TlAg<sub>47</sub>S<sub>24</sub> (thallium silver sulfide) (space group P2/m) was studied in r2SCANh, where its net magnetization equals 0.00 Bohr magnetons per atom.

Within DFT-r2SCAN, a (100)-oriented surface of LiZnTi<sub>4</sub>O<sub>8</sub> (lithium zinc titanium oxide) (space group F-43m) is found to have a surface energy σ of 1.00 J/m2.

NaCo7F16 (space group I422) was studied in r2SCAN+U, where its atomic volume equals 10.7 Å3/atom.

Within DFT (LDA), Sc7WN9 (space group R3) is found to have a net magnetization of 0.00 Bohr magnetons per atom.

Y<sub>2</sub>FeGaO<sub>6</sub> (yttrium iron gallium oxide) (space group P31m) was studied in DFT-r2SCAN, where its calculated bandgap equals 1.31 eV.

LuAg<sub>3</sub>Sc<sub>2</sub>S<sub>6</sub> (lutetium silver scandium sulfide) (space group P31m) was studied in DFT-r2SCAN, where its atomic volume equals 21.4 Å3/atom.

Within DFT-HSE06, Ca<sub>2</sub>IP (space group R-3m) is found to have a calculated bandgap of 2.45 eV.

Within a learned potential, on a structure that the potential relaxed and DFT didn't, CsHf15AlSn4Bi4 (space group P-6m2) is found to have a volume of the MLFF-optimized structure without DFT optimization of 25.13 Å3/atom, a MLIP formation energy (MLIP-relaxed structure, no DFT relaxation) of -0.274 eV atom⁻¹ and an energy relative to competing phases from a machine-learning potential, on a geometry optimized with the potential but not with DFT of 133 meV atom⁻¹.